{"compound": "C6H10N4", "space_group": "P21/c, no. 14", "method": "r2SCAN+rVV10", "ΔEf [eV per atom]": -0.14}
{"compound": "Bi2Ge2Te5", "space_group": "R3m, no. 160", "method": "r2SCAN+rVV10", "band gap pressure coefficient [meV/GPa]": -75.8, "calculated hydrostatic deformation potential of the gap (dE_g/dlnV) [eV]": 2.26, "calculated slope of the minimum direct gap vs. ln(V/V0) [eV]": 1.30, "bulk modulus [GPa]": 29.8}
{"compound": "Cs2TlPu3O12", "space_group": "C2/m, no. 12", "method": "r²SCAN", "electron effective mass mn* (density of states) [m0]": 5.5, "electron effective density of states (Nc) at room temperature [cm⁻³]": 3.2e+20, "energy separation to the next conduction band of the same spin [eV]": 0.03, "energy of the opposite-spin conduction band minimum above the CBM [eV]": 0.37, "mh [m0]": 3.1, "density of states effective mass of holes [m0]": 2.2}
{"compound": "Sc2Ir3Si5", "space_group": "Ibam, no. 72", "method": "r²SCAN", "3d orbital population per Sc atom (occupied states)": 1.9, "band center ε_3d − EF of occupied Sc states [eV]": -2.27, "5d orbital population per Ir atom (occupied states)": 8.1, "band center ε_5d − EF of occupied Ir states [eV]": -3.90, "3p orbital population per Si atom (occupied states)": 2.9, "band center ε_3p − EF of occupied Si states [eV]": -4.50}